Q: What does HSE06 on r2SCAN+rVV10 geometries give for a 180°-twisted heterobilayer of MgCl2 atop ZrS2 with the stacking sequence AbC AcB (stacking written from the bottom layer up, anion sites capitalized, lattice mismatch fully accommodated by strain) (remark: not checked against measurements)?
A: The theoretical band gap E_g is 1.94 eV.

Task: estimate the r2SCAN result for a Ga atom (bonded to 4 O; 2.24 Å from the defect) at an O vacancy (charge +2; the missing O was bonded to 3 Ga; nearest metals Ga at 1.4 Å, Ga at 2.2 Å, Ga at 2.4 Å, Ga at 3.4 Å and Ga at 3.5 Å) in a-InGaO (In:Ga = 1:5) (remark: not checked against measurements; a learned potential made the glass; the structure isn't a minimum in HSE06; includes a lasting rearrangement of the glass; without the cell's charged background, about 0.2 eV higher per unit of positive charge; with the core hole its sign may differ).
Answer: initial-state chemical shift of the Ga 1s binding energy from its mean in the defect-free film 0.39 eV and initial-state ΔBE(Ga 1s) vs. the same atom without the defect 0.36 eV

Q: What does r2SCAN ΔSCF on HSE06 geometries give for a C atom (bonded to 3 C at 1.52 to 1.56 Å; 0.5 Å from the defect's centre; 5.7 Å into the 4H-SiC from the interface at the Si face (0001) of 4H-SiC) at a Si vacancy (charge +1; spin moment 1 μB; 5.8 Å into the 4H-SiC from the interface at the Si face (0001) of 4H-SiC) in a stack of SiO2 on the polar faces of 4H-SiC (remark: atoms' shifts narrowly missed their lab check; one small model of the interface; the mean of any spin-split line; atoms move off their sites)?
A: The E_B(C 1s, with defect) − E_B(C 1s, same atom without defect) is 2.38 eV.

Q: What does r2SCAN ΔSCF on r2SCAN+rVV10 geometries give for a surface Cu atom (bonded to H and 9 Cu, and to C of the adsorbate; 0.4 Å above the adsorbate-free surface's top heavy atom) beside the adsorbed product of the step C5H5* → C5H4* + H* (earlier: Cp is adsorbed alone) on bare Cu(111) slab (1.14 nm⁻² coverage) (remark: its lab check passed, but had no case like this; the product may have lower forms)?
A: The Cu 2p3/2 core-level binding energy (CLBE, Fermi-level reference, aligned to one measured peak) is 932.58 eV, the Cu 2p3/2 core-level shift with respect to the substrate line is -0.23 eV, the Cu 2p3/2 initial-state shift vs. the substrate line is -0.02 eV and the final-state relaxation term in BE(Cu 2p3/2) − BE(substrate Cu 2p3/2) is -0.21 eV.

Q: What does r2SCAN molecular dynamics give for the recoil ejection of H from the surface of Si0.5Ge0.5(100)-(2×1):H surface (initially one H per dimer atom) with HF added at a coverage of 2.4 nm⁻² (H recoil perpendicular to and away from the surface, site 1.66 Å below the outermost atom, 1 H–Ge surface bond, cell area 1.22 nm², 0 K) (remark: not checked against measurements; from the kinematics of one elastic head-on hit from behind, so not a sputtering threshold)?
A: The incident He ion energy E_i at which T_max reaches the recoil threshold is 5.07 eV, the incident Ne ion energy E_i at which T_max reaches the recoil threshold is 18.0 eV, the incident Ar ion energy E_i at which T_max reaches the recoil threshold is 34.0 eV, the incident Kr ion energy E_i at which T_max reaches the recoil threshold is 69.4 eV, the incident Xe ion energy E_i at which T_max reaches the recoil threshold is 108 eV and the threshold incident electron energy E_th for knock-on ejection is 1.50 keV.

Task: estimate the TASK result for N-on-O substitutional defect near the amorphous Al2O3/amorphous InGaZnO4 heterointerface (d_int = 2.5 Å (in a-InGaZnO4, from interface #1)) (remark: one site in one model; shallow levels aren't counted; includes a wider rearrangement of the stack; a more oxidized form may be more stable).
Answer: equilibrium charge state for E_F = E_VBM of a-InGaZnO4 5 e

Task: estimate the harmonic transition-state theory on r2SCAN+rVV10//rev-vdW-DF2 result for the reaction Ni(iPr-amd)2* → Ni(CH3CH(CH2)NC(CH3)NCH(CH3)CH3)(iPr-amd)* + H* on Ni/Si-terminated NiSi(010) (axes b < a < c) (iPr-amd: N,N'-diisopropylacetamidinate) (remark: the same calculation in rev-vdW-DF2 missed its lab check on barriers; the surface itself rearranges).
Answer: log10 k_fwd (s⁻¹) at 200 °C 0.5, log10 k_fwd (s⁻¹) at 300 °C 2.6, log10 k_fwd (s⁻¹) at 400 °C 4.1, base-10 logarithm of the per-site reverse rate constant in s⁻¹ at 300 °C and unit coverages -12.7 and log₁₀ of the surface reaction probability per collision from the gas phase at 300 °C 0.0

Q: What does DD-r2SCAN give for the (Ti_Hf–La_Hf) defect complex in zircon-type HfSiO4 (energetically preferred configuration in each charge state) (remark: the supercell may bias an open shell's anisotropy; not checked against measurements)?
A: The formation energy sensitivity to equibiaxial tensile strain in the (001) plane for the defect with charge 0, ∂E_form/∂ε is -195 meV/%, the strain sensitivity of the defect formation energy under [100] uniaxial tensile stress, signed minimum over orientations (q = 0) is -110 meV/% and the rate of change of the formation energy with uniaxial-stress tensile strain along [100], q = 0, highest value over orientations is -75 meV/%.

Q: What does optB86b-vdW on r2SCAN geometries give for dissolved W in Ni3Si (Pm-3m) (rich limits set by the pure elements or spontaneous vacancies, ignoring other compounds) (remark: the same calculation in r2SCAN missed its lab check; this route is in doubt)?
A: The Ni-rich equilibrium activation enthalpy of diffusion via V_Ni, with its most stable site as the zero of energy is 4.27 eV and the Si-rich equilibrium activation enthalpy of diffusion via V_Ni, with its most stable site as the zero of energy is 1.63 eV.

Q: What does HSE06 on r2SCAN geometries give for an O atom (bonded to 2 Ga and 1 Zn; 2.88 Å from the defect) at interstitial H (charge -1; as H on metal; nearest metals Ga at 1.8 Å, In at 2.1 Å, Ga at 2.5 Å, Zn at 2.6 Å and Ga at 2.6 Å) in amorphous In-Ga-Zn oxide (In:Ga:Zn = 1:3:2) (remark: such values missed their lab check; a learned potential made the glass; usually not the lowest form at this charge)?
A: The C_Q(¹⁷O) is -4.59 MHz.

Task: estimate the PBE0-D3(BJ)/SMD//B3LYP-D4 result for the hafnium silicate model compound SiF3-OHf(OH)3 undergoing neutral Si–O hydrolysis in aqueous medium (+3 explicit H2O, pure H2O, associative) (remark: this method missed its lab check; the change with temperature is unreliable; the metal has fewer neighbors than in many solids, so may react far more easily than its film; the metal may hold too few waters; forms with a further bridge, which can be much lower, were left out).
Answer: log10 of the Eyring rate constant per bond (s⁻¹) in pure water at 80 °C 5.6 and log10 of the Eyring rate constant per bond (s⁻¹) in pure water at 160 °C 6.8

Q: What does RPBE//r2SCAN+rVV10 give for the ligand transfer F* + B(OCH3)3 → OCH3* + BF(OCH3)2, which hands OCH3 to a top Hf atom (originally bonded to 5 F and 3 O) on fluorinated m-HfO2(-111) with 18.3 F/nm² (1.31 nm² surface cell) (remark: r2SCAN+rVV10 missed its lab check on barriers; a higher saddle may lie on the way; the barrier may be largely the molecule's release from another site; the starting site has a lower form; the surface is metastable, as it has a lower form)?
A: The barrier height measured from the adsorbed state is 0.60 eV and the E_TS relative to the separated reactants is 1.44 eV.

Q: What does r2SCAN on HSE06 geometries give for Cr_B in BN (No. 216) (charge -2, spin 5/2, about Td symmetry, nucleus: B with 4 N at 1.55 to 1.57 Å, 4.41 Å from the atom with the most spin, mean of 12 alike) (remark: in a test radical the isotropic part was over 25% off the all-electron value)?
A: The ¹¹B Fermi contact term A_iso is 0.34 MHz and the dipolar hyperfine coupling T of ¹¹B (A∥ = a_iso + 2T) is 0.23 MHz.

Q: What does DLPNO-CCSD(T)/CBS//B3LYP-D4 plus ωB97M-V/SMD solvation give for aqueous-phase Si–N bond breaking by HF in silicon nitride modeled by the Si(OH)3-NH2 cluster (1 further explicit water, etchant at 1 mol/L, associative path) (remark: this method missed its lab check)?
A: The ΔG(separated reactants → reactant complex) at 25 °C is 18.2 kJ mol⁻¹, the Gibbs free energy of the first transition state (Si-F bond formation) relative to the separated reactants at 25 °C is 39.8 kJ mol⁻¹, the ΔG_IM relative to the sum of the isolated reactants (adduct intermediate, T = 25 °C) is -53.4 kJ mol⁻¹, the Gibbs free energy of TS2 (Si–N bond cleavage) relative to the separated reactants at 25 °C is -37.6 kJ mol⁻¹ and the relative free energy of the product complex (PC) at 25 °C, with the sum of the isolated reactants set to zero is -48.8 kJ mol⁻¹.

Task: estimate the RPBE on r2SCAN+rVV10 geometries result for a zero-bias MIM junction of FE Hf0.5Zr0.5O2(001) (Pca2_1) with Au(111) on both sides (8 cation planes thick, ordered alloy, fcc Au strained to fit the film, abrupt single-domain model, polarization counted from cubic fluorite, polarized from bottom to top, with one O moved from the film's outermost layer into the electrode at the top interface, one per 79 Å², neutral cell) (remark: the same calculation in r2SCAN+rVV10 missed its lab check; an electrode reconstructed; the defect may be spread over several sites).
Answer: O transfer energy from the film into the electrode 3.71 eV

Q: What does RPBE//r2SCAN+rVV10 give for the reaction O-H* + GeCl4 + pyridine → O-GeCl3* + pyridine·HCl (first ligand exchange) on α-cristobalite SiO2(101) with a single-silanol density of 4.9 nm⁻² (1.63 nm² supercell) (remark: not checked against measurements)?
A: The co-adsorption energy, both molecules, before reaction (negative = bound) is 0.13 eV, the ΔE from infinitely separated reactants to infinitely separated products is 0.10 eV, the ΔE from infinitely separated reactants to infinitely separated products for the best of the sites tested is 0.11 eV, the net energy change for adsorption plus surface reaction, starting from separated reactants and excluding product desorption is 0.12 eV and the desorption energy of the gas-phase product is -0.02 eV.

Task: estimate the ωB97X-D3(BJ) result for the gas-phase ligand exchange PtF6 + In(CH3)3 → Pt(CH3)F5 + In(CH3)2F (remark: a species has a lower, rearranged form; a species is a high-lying triplet, not what would really form).
Answer: ΔS of reaction at 1 bar and 298 K 31.8 J/(mol K) and ΔZPVE from reactants to products 1.6 kJ mol⁻¹

Task: estimate the binary-encounter-Bethe (BEB) theory on G0W0 levels//ωB97X-D3(BJ) result for gaseous La(OMe) (name: methoxolanthanum) (remark: not checked against measurements).
Answer: total ionization cross section at an incident electron energy of 50 eV 13.2 Å², total ionization cross section at an incident electron energy of 70 eV 12.9 Å², total ionization cross section at an incident electron energy of 100 eV 11.9 Å², total ionization cross section at an incident electron energy of 200 eV 8.96 Å², total ionization cross section at an incident electron energy of 500 eV 5.10 Å² and total ionization cross section at an incident electron energy of 1000 eV 3.05 Å²

Q: What does HSE06 give for Be on Ga's site next to Cl on O's site in β-Ga2O3 (C2/m) (charge +1, spin 1/2, on the Ga site with 4 O at a mean 1.84 Å and the O site with 3 Ga at a mean 1.91 Å, about C1 symmetry, nucleus: O with 1 Be at 1.68 Å and 2 Ga at 1.94 to 2.10 Å, with the most spin)?
A: The PAW-sphere p spin population of the atom is 0.537 electrons.

Task: estimate the HSE06 on r2SCAN geometries result for a Zn atom (bonded to 4 O; 3.60 Å from the defect) at interstitial H (charge -1; as a hydroxyl; nearest metals Zn at 2.1 Å, Zn at 2.4 Å, In at 2.7 Å, In at 2.8 Å and In at 2.9 Å) in a-InZnO (In:Zn = 2:1) (remark: such values missed their lab check; a learned potential made the glass; it may ionize in a larger cell; metals trap two of the electrons, and in HSE06 such forms are almost never as stable as charge +1).
Answer: nuclear quadrupole coupling constant C_Q of ⁶⁷Zn -23.6 MHz

Task: estimate the TASK result for an In-vacancy defect near the interface of pseudomorphically strained In0.5Ga0.5As on InP(001) (In0.5Ga0.5As side of interface 1, depth 5.1 Å, 4 As first neighbours) (remark: one site in one model; the same calculation in HSE06 missed its lab check).
Answer: Hubbard U of the defect level, U_eff, with q = -2 as the middle charge state 0.26 eV

Task: estimate the PBEsol result for Lu2Ni2Al (No. 71) (remark: not checked against measurements).
Answer: ballistic conductance per unit area across the (111) plane 0.617 ×10¹⁵ S/m² and average Sharvin conductance per unit area over all plane orientations 0.569 ×10¹⁵ S/m²

Task: estimate the PBEsol on HSE06 geometries result for the (P_Si–F_O) defect complex in Si2N2O (No. 36) (charge +1, spin 1/2, about C1 symmetry, nucleus: P with 3 N at 1.64 to 1.65 Å, part of the defect and with the most spin) (remark: the isotropic part lacks core polarization; in a test radical the isotropic part was over 25% off the all-electron value).
Answer: ³¹P isotropic hyperfine interaction a_iso 1756 MHz and ³¹P anisotropic hyperfine coupling constant b (A∥ = a + 2b) 158 MHz

Q: What does HSE06 ΔSCF on r2SCAN+rVV10 geometries give for a C atom (in C7H6O; bonded to H and 2 C; one of 5 alike) of reacted benzaldehyde (inserted into a surface Si-Si bond) on (OH + H)/Si(100)-(2×1) (one pair per dimer, all OH on one side of the row) (0.85 nm⁻² coverage) (remark: not checked against measurements; the surface is metastable, as it has a lower form; other products may be lower)?
A: The core-level C 1s binding-energy shift (relative to C bonded to H and 2 C in gaseous benzaldehyde, a mean over 5 such atoms) is -1.72 eV.

Task: estimate the r2SCAN+rVV10 result for the band of the bend of SH bonded to Ge (the lower in wavenumber of 2 such; one mode per cell) at the reacting site before the step S-H* + SiMe3(NMe2) → S-SiMe3* + HNMe2 on (2×1)-reconstructed Ge(100) surface with each dimer capped by one SH and one H and all SH on the same side of the row (cell area 1.3 nm²).
Answer: ω_harm 696 cm^-1 and harmonic frequency ω of the deuterated analog (D for H) 507 cm^-1

Q: What does HSE06 give for B on C's site next to a vacancy of C in C (Fd-3m) (net spin 1 μB at charge -2 and 0 μB at charge -3) (remark: the pair isn't bound at some charges; an unsure charge correction; such barriers missed their lab check, and real ones can be far lower)?
A: The height of the crossing point above the initial-state minimum in the configuration coordinate diagram, electron capture at q = -2 is 0.00 eV and the electron capture barrier from Marcus theory (initial charge state -2) is 0.00 eV.

Task: estimate the HSE06 result for the (Vac_Al–S_N) defect complex in AlN (charge -1, spin 1/2, about C1 symmetry, nucleus: N with 3 Al at 1.87 to 1.89 Å, with the most spin).
Answer: PAW-sphere p spin population of the atom 0.520 electrons

Q: What does r2SCAN+rVV10 give for 4H polytype SiC(11-20), adsorbed I coverage 7.5 nm⁻² on the initially clean surface (1.07 nm² surface cell) (remark: from a provisional projection)?
A: The mean ICOHP of the intact Si–C back bonds before modification, for surface Si bonded to 1 I of the added atoms is -8.54 eV and the bond-averaged ICOHP for intact back bonds from surface Si with 1 added I to neighboring C, after modification is -7.63 eV.

Q: What does DD-r2SCAN give for the (Zr_Al–Zn_Al) defect complex in α-Al2O3 (No. 167) (energetically preferred configuration in each charge state) (remark: its two charges lie on unlike sites or axes; not checked against measurements)?
A: The E(+/0) - E_VBM is 1.56 eV, the pressure coefficient of the (+1/0) charge transition level with respect to the valence band edge is -2 meV/GPa and the pressure dependence of the (+1/0) level depth below E_C, d(E_C − E_T)/dP is 53 meV/GPa.

Q: What does HSE06 give for a Ga atom (bonded to 3 O at 1.80 to 1.95 Å and 1 N at 1.92 Å; bonded to the added N; 1.9 Å into the amorphous InGa3Zn2O8 from the interface) at an O vacancy with 2 N in place of 2 O beside it (charge +6; 0.5 Å into the amorphous InGa3Zn2O8 from the interface) in a stack of amorphous HfO2 on amorphous InGa3Zn2O8 (remark: one small model of the interface; includes a wider rearrangement of the stack; an unsure alignment; atoms move off their sites; the defect has rebonded away from its first site)?
A: The q_IAO(Ga) in the ground state is 1.04 e.

Task: estimate the r2SCAN result for polar orthorhombic (Pca21) HfO2 with Mg on 6.25% of the cation sites and W on 6.25% of the cation sites (stress-free, one quasi-random Hf28Mg2W2O64 cell) (remark: not checked against measurements).
Answer: Hill-averaged bulk modulus 194 GPa and modulus of rigidity (Hill average) 107 GPa

Task: estimate the HSE06 ΔSCF on r2SCAN+rVV10 geometries result for a surface N atom (bonded to 3 Si; 2.0 Å below the adsorbate-free surface's top heavy atom; N-Si 1.73 to 1.78 Å; one of 2 alike) beside reacted WF6 (split into F4W (on N) and 2 × F (on Si)) on bare β-Si3N4 (10-10) surface (0.76 nm⁻² coverage) (remark: its lab check passed, but had no case like this; other products may be lower).
Answer: BE(N 1s) relative to E_vac of the surface prior to adsorption (single-line experimental calibration) 403.57 eV and N 1s core-level shift with respect to the substrate line -0.02 eV